{"formula": "amorphous SiO₂ with 4.1 × 10¹⁴ Si-CH₃ groups/cm²", "case": "etch step (*O)3Si(CH3) + HF(g) + NH3(g) → (*O)3SiF + CH4(g) + NH3(g) (HF replacing CH3, with NH3 as the proton's relay), initial d(Si-O) = 1.62, 1.64, 1.67 Å and d(Si-C) = 1.85 Å at the reacting Si, 1.85 Å bond broken, cell area 1.45 nm²", "xc": "HSE06-D3(BJ)//r2SCAN+rVV10 with a CCSD(T) cluster correction", "remark": "not checked against measurements; may include the release of crowding strain; one patch of a glass that a learned potential made; one site of one small amorphous model", "net energy change from isolated reactants to isolated products [eV]": -1.66, "reaction energy from separated reactants to adsorbed products [eV]": -2.11, "energy change on desorption of both gaseous product molecules [eV]": 0.45}